When an O atom (bonded to 2 In and 2 Ga; to 2 In and 1 Ga without the defect; 2.65 Å from the defect) at interstitial H (charge -1; as H on metal; nearest metals In at 1.9 Å, In at 2.3 Å, In at 2.7 Å, In at 3.2 Å and Ga at 3.4 Å) in amorphous In-Ga oxide (In:Ga = 1:1) is calculated with r2SCAN (remark: not checked against measurements; a learned potential made the glass; usually not the lowest form at this charge; without the cell's charged background, about 0.2 eV higher per unit of positive charge; with the core hole its sign may differ), the initial-state O 1s binding-energy shift (relative to its element's mean in the defect-free film) is -0.10 eV and the initial-state O 1s binding-energy shift (relative to the same atom without the defect) is 0.08 eV. We ran r²SCAN+rVV10 on AlMe3 adsorbed on Si0.5Ge0.5(100)-(2×1), with one H on each dimer atom (coverage 0.82 per nm², reacted: split into AlC2H6 (on Ge) and CH3 (on Si), 1 Al-C bond opened) (remark: not checked against measurements; one random arrangement of the alloy; counts from the monomer, though the vapour can be largely dimers; other products may be lower) and found that its reactive adsorption energy from the gas (negative if exothermic) is -0.95 eV. We ran scalar-relativistic Hartree-Fock on an isolated pair of neutral H and Ir atoms (lowest electronic state found, relative to the separate atoms) (remark: not checked against measurements) and found that its interaction energy (0.07 Å apart) is 8347.3 eV, its interaction energy (0.1 Å apart) is 4750.8 eV, its interaction energy (0.125 Å apart) is 3248.6 eV, its interaction energy (0.15 Å apart) is 2321.6 eV, its interaction energy (0.2 Å apart) is 1287.9 eV and its interaction energy (0.25 Å apart) is 783.7 eV. When an O atom (bonded to 1 H at 0.97 Å, 2 In at 2.13 to 2.18 Å and 1 Hf at 2.49 Å; bonded to the added H; 0.7 Å into the amorphous In2O3 from the interface) at an O vacancy with added 2 H (charge +4; 2.1 Å into the amorphous In2O3 from the interface) in a stack of non-crystalline HfO2 layer over a non-crystalline In2O3 underlayer is calculated with HSE06 ΔSCF (remark: atoms' shifts narrowly missed their lab check; one small model of the interface; the passivant doesn't stay bonded at the defect), the core-level O 1s binding-energy shift (relative to the same atom without the defect) is 3.00 eV.